DFT results

Q: What does HSE06 give for substitutional Fe on the Ni site in Ni3In2Se2 shandite (1 in every 12 substituted)?
A: The density of states N(E) averaged over approximately E_F ± 0.4 eV is 0.210 states/eV per atom, the spin polarization P close to the Fermi level is 10.82 %, the net magnetic moment of the simulation cell (spin only) is 6.42 μB and the largest local spin magnetic moment μ_spin is 3.055 μB.